tetragonal In5GaTe8 [I-4, no. 82], +1.5% uniaxial deformation along [001]; PET-MAD-S 1.6 (machine-learned potential); average volume per atom: 33.2 Å³/atom
Pd2GaPb3 [Fmm2]; GGA-PBEsol; average volume per atom: 21.3 Å³/atom